Crystal & Space group & Case & Theory & Remark & Result \\
\hline
Sc8Sn4TeSe3 & R-3m & - & GGA-PBEsol & without LO-TO splitting & top optical phonon 265 cm-1 \\
HfS$_{3}$Se$_{5}$Sn$_{3}$ & P3m1 & - & v2-sregTM & - & mean electron mass 0.50 m_e \\
HfTiNb2Si8 & P2 & - & rev-vdW-DF2 & - & density of states within about 0.4 eV of the Fermi level 0.285 states/eV per atom \\
ordered Fe$_{3}$Ga$_{0.5}$In$_{0.5}$ & P4/mmm & on the lattice of Fe6GaAl & GGA-PBEsol & - & bulk modulus 234 GPa \\
Pb2HfTiO6 & Fm-3m & - & HSE & doubtful: it includes the strain energy of another functional's geometry & energy of formation -2.44 eV/atom \\
Co$_{4}$Ga & I4/m & - & MACE-MPA-0 (machine-learned potential) & - & energy of formation -0.08 eV/atom \\
Mg2Y3In & P-3m1 & - & GGA-PBEsol & - & density of states within about 0.2 eV of the Fermi level 0.939 states/eV per atom; shear modulus (Hill average) 30.22 GPa; Young's modulus (Hill average) 76.04 GPa; elastic constant C11 110.6 GPa; elastic constant C12 31.29 GPa; elastic constant C13 16.52 GPa \\
C$_{6}$H$_{8}$As$_{2}$ & P2$_{1}$/c & - & HISS+SOC & - & mean electron mass 0.52 m_e \\
O$_{4}$Pb$_{2}$Zr & I4/mmm & - & r²SCAN & - & energy of formation -2.22 eV/atom \\
Zr4PdSi4 & C2/m & - & PET-OMat-S (machine-learned potential) & - & shear modulus (Hill average) 84.76 GPa; Young's modulus (Hill average) 211.8 GPa; Poisson's ratio (Hill average) 0.250; longitudinal speed of sound in a polycrystal 6.407 km/s; transverse speed of sound in a polycrystal 3.701 km/s; elastic Debye temperature 472.0 K \\
PbZrN2 & R-3m & - & HSE & - & bulk modulus 163 GPa \\
PtNb2S6 & C2/m & - & r2SCAN+D3(BJ) & - & volume 19.2 Å³/atom \\